## an O vacancy with added 2 H near the interface of amorphous HfO2 on amorphous InGaZn4O7, 1.8 Å into the amorphous InGaZn4O7 from interface 1
HISS results
remark: one site in one model; one charge is only metastable; the glass itself may hold the carrier; its depth differs with its charge; the same calculation in HSE06 missed its lab check
thermodynamic charge-state transition energy (+2/+1) measured from the valence band top of amorphous InGaZn$_4$O$_7$: 4.34 eV
thermodynamic charge-state transition energy (+2/0) measured from the valence band top of amorphous InGaZn$_4$O$_7$: 3.79 eV

## an O vacancy near the interface of amorphous Al2O3 on amorphous InGaZn4O7, 0.1 Å into the amorphous Al2O3 from interface 1
TASK results
remark: one site in one model; a metastable level in HSE06; the same calculation in HSE06 missed its lab check
thermodynamic charge-state transition energy (+1/0) measured from the valence band top of amorphous InGaZn$_4$O$_7$: 1.46 eV